Computed values

TiZrVSi6 (space group P2, #3) | r²SCAN | mean density of states in a window of roughly ±0.2 eV centred on EF: 0.326 states/eV per atom